DFT results

At the DFT (PBEsol) level, Ru3CoNi4 [P2/m] shows a mean density of states in a window of roughly ±0.2 eV centred on E_F of 1.460 states/eV per atom, a spin polarisation near the Fermi level of -22.80 % and a maximum local spin moment of 1.698 μB.
At the DFT (PBE) level, C5 Ti1 W3 Zr1 [No. 160] shows a mean density of states in a window of roughly ±0.2 eV centred on E_F of 0.427 states/eV per atom.
At the GFN1-xTB (tight binding) level, S4 W1 Zr1 [No. 10] (at 1.5 GPa) (remark: doubtful: it relaxed to a cell whose proportions differ from the given one's by over 8%) shows a mean density of states in a window of roughly ±0.2 eV centred on E_F of 0.869 states/eV per atom.
According to optB86b-vdW, ordered Hf₀.₇₅Ti₀.₂₅B [No. 65] (at 12 GPa) has a mean density of states in a window of roughly ±0.2 eV centred on E_F of 0.493 states/eV per atom.
According to DFT (PBE), Ca1 O6 Ru2 Sr1 [No. 121] has a mean density of states in a window of roughly ±0.2 eV centred on E_F of 0.820 states/eV per atom.
According to r2SCAN meta-GGA, CsCl-type LiPd [Pm-3m] has a mean density of states in a window of roughly ±0.2 eV centred on E_F of 0.286 states/eV per atom and a mean Fermi speed of 8.452 10⁵ m/s.
At the PW91 level, I1 In4 S1 Se2 [No. 8] shows a mean density of states in a window of roughly ±0.2 eV centred on E_F of 0.512 states/eV per atom.
At the SCAN level, La1 Mo1 N3 [No. 99] shows a mean density of states in a window of roughly ±0.2 eV centred on E_F of 0.084 states/eV per atom.
At the DFT (PBE) level, Si1 W1 Zr1 [No. 46] shows a mean density of states in a window of roughly ±0.2 eV centred on E_F of 0.540 states/eV per atom.
At the DFT-LDA level, Fe [No. 229] shows a mean density of states in a window of roughly ±0.2 eV centred on E_F of 0.969 states/eV per atom, a mean Fermi speed of 4.230 10⁵ m/s, a spin polarisation near the Fermi level of 40.48 %, a Voigt–Reuss–Hill shear modulus of 116.8 GPa, a VRH-averaged elastic modulus E of 304.0 GPa and a second-order elastic constant C11 of 365.4 GPa. Experimentally, it has a shear modulus of 82 GPa (polycrystal, electrolytic), a Young's modulus of 211 GPa (electrolytic iron) and a C11 of 242 GPa (bcc α).
According to DFT (PBE), Fe5 Ni2 Pt3 [No. 123] has a mean density of states in a window of roughly ±0.2 eV centred on E_F of 0.676 states/eV per atom, a spin polarisation near the Fermi level of -44.91 % and a maximum local spin moment of 2.770 μB.
At the DFT (PBE) level, Co1 Mn1 Pd2 [No. 47] shows a mean density of states in a window of roughly ±0.2 eV centred on E_F of 0.818 states/eV per atom, a mean Fermi speed of 3.107 10⁵ m/s, a spin polarisation near the Fermi level of -61.82 % and a maximum local spin moment of 3.619 μB.
According to DFT-LDA, Pt1 Se4 Ti1 [No. 10] (remark: doubtful) has a mean density of states in a window of roughly ±0.2 eV centred on E_F of 0.307 states/eV per atom.
According to r2SCAN+rVV10, Nb1 S6 Zr2 [No. 164] (at 3 GPa) has a mean density of states in a window of roughly ±0.2 eV centred on E_F of 0.303 states/eV per atom.
According to DFT (PBEsol), gamma-TiH [No. 131] (at 10 GPa) has a mean density of states in a window of roughly ±0.2 eV centred on E_F of 0.538 states/eV per atom and a mean Fermi speed of 2.726 10⁵ m/s.
At the DFT-LDA level, NiAs-type PtSb [No. 194] shows a mean density of states in a window of roughly ±0.2 eV centred on E_F of 0.484 states/eV per atom and a mean Fermi speed of 7.369 10⁵ m/s.